First-principles data

At the LDA level, YNiAu (P21/c) shows a DOS near E_F (about ±0.4 eV) of 0.670 states/eV per atom.
According to r2SCAN+rVV10, a two-dimensional structure of CaTlI3 (P21/m) (2 layers) has an energy of cleavage of 0.23 J/m^2.
At the PET-OMat-S (machine-learned potential) level, Zr2TiGa2 (P4/mbm) shows a min. optical phonon freq. at Γ (imag. as negative) of 88.84 1/cm.
According to PET-MAD-S 1.6 (machine-learned potential), Sn3CSi12 (Fmm2) has a formation energy from the elements of 0.18 eV per atom.